{"formula": "ZrNbW4", "sg": "F-43m", "case": "Ta substituting for Zr, 1 in 4", "xc": "SCAN", "electronic DOS in a window of about ±0.4 eV centered on the Fermi energy [states/eV per atom]": 0.656}